formula	theory	work function [eV]
L21 Co2FeSi(110) slab	r2SCAN	4.87